First-principles data

We ran r2SCAN+rVV10 on CrB-type YSi (Cmcm) and found that its G-modulus is 71 GPa and its elastic modulus (E) is 171 GPa. We ran r2SCAN, for the best-conducting or the mean polarisation on Ga₅Zn₃Ba₄ (P6̄m2) (remark: above a zero of ε1 at 2.89 eV that is too damped to count) and found that its lowest plasmon energy for the most conductive or the average polarisation is 9.86 eV. We ran DFT (r2SCAN) on Cu2HgSiSe3S (Cm) and found that its LTC in the direction of easiest heat flow at 300 K from the phonon Boltzmann equation at the r2SCAN level is 1.37 W/m·K. When Sc₂SiTe (R3̄m) is calculated with r2SCAN, with independent particles, the 193 nm k value of the film is 1.82 and the film n at 193 nm is 1.61. We ran DFT (r2SCAN) on ZnCd₂Te₃ (Cc) and found that its incompressibility is 43 GPa. When Mg₂Ge₃O₈ (C2/m) is calculated with r2SCAN+rVV10, the volume per atom is 10.2 Å3/atom. When BeCaP (P6₃/mmc) is calculated with G0W0@r2SCAN, the G0W0 electron lifetime at 2 eV is 3.9 fs, the inelastic mean free path of electrons at 2 eV from one-shot GW is 2.2 nm and the inelastic mean free path of electrons at 5 eV from one-shot GW is 0.7 nm. We ran DFT (r2SCAN) on the Ga₂Mg₂SrN₄(120) surface (P4/m) and found that its specific surface energy is 1.19 J/m². We ran DFT (r2SCAN) on MoAl₆O₁₂ (R3̄) and found that its magnetic moment per atom is 0.00 μB/atom. We ran phonons alone in r2SCAN, at 300 K on Zr₂Si (I4/mcm) and found that its conduction-electron mean free path at 300 K calculated with r2SCAN plus any correction for spin-orbit interaction is 9.9 nm and its intrinsic (phonon-limited) resistivity ρ at 300 K is 20.43 micro-ohm cm. Experiment gives Zr2Si (I4/mcm) a resistivity of 49.4 μΩ cm (tetragonal). We ran DFT (r2SCAN) on NiSc₂As (Amm2) and found that its incompressibility is 110 GPa. We ran DFT (r2SCAN) on the Ga₂Ca₂O₅(101) surface (Pbca) and found that its specific surface energy is 1.29 J/m². When InCuTi₂ (I4/mmm) is calculated with DFT (r2SCAN), the formation enthalpy is -0.19 eV atom⁻¹. We ran r2SCAN+rVV10 on chalcopyrite MgSiP₂ and found that its LTC in the direction of easiest heat flow at 300 K from the phonon Boltzmann equation at the r2SCAN level is 25.84 W/m·K. We ran DFT (r2SCAN) on HfSe (P-6m2) and found that its average C_abs/V of a small sphere in water (λ = 400–700 nm) is 12.0 μm² per μm³. When Al₂Y₃ (P4₂/mnm) is calculated with DFT (r2SCAN), the magnetic moment per atom is 0.00 μB/atom.